First-principles data

In$_2$LuAlS$_6$ (R3, rhombohedral) | r²SCAN | ρ 4.866 g/cm^3 | avg. NN distance r$_{NN}$ 2.481 Å | unit-cell edge length a 6.483 Å | lattice parameter c 17.55 Å | mean bond length between the In site and its 6 nearest neighbours 2.650 Å